Computed values

[one-shot HSE06 on r2SCAN+rVV10 orbitals and geometries] a free-standing (011) film of 10 cation layers cut from polar orthorhombic (Pca21) ZrO2, polar axis c, bare (remark: not checked against measurements; it may have no barrier to the lower form; only metastable; the k-mesh can miss a band edge): EA (bulk band edge, positive polar face) = 0.58 eV, χ (bulk CBM, P⁻ surface) = 2.51 eV
[r2SCAN+rVV10] polar o-phase (Pca21) Hf₀.₅Zr₀.₅O₂ (011) film with 8 layers of metal ions and vacuum on both sides, polar axis c, Hf and Zr in alternate planes, with 1 × (O replaced by NH) on each face per 37 Å² cell (remark: not checked against measurements; it may have no barrier to the lower form; sensitive to the arrangement of H; only metastable; the k-mesh can miss a band edge): EA (bulk band edge, positive polar face) = 1.02 eV, χ (bulk CBM, P⁻ surface) = 2.14 eV
[one-shot HSE06 on r2SCAN+rVV10 orbitals and geometries] free-standing fluorite (Fm-3m) CeO₂(111) slab with 5 cation layers, in-plane lattice relaxed, with areas as cut, bare (remark: not checked against measurements; one-shot gaps come out too wide in this compound; the k-mesh can miss a band edge): average electron affinity (EA) of the top and bottom surfaces = 2.82 eV, theoretical E_gap (counting any surface states) = 4.50 eV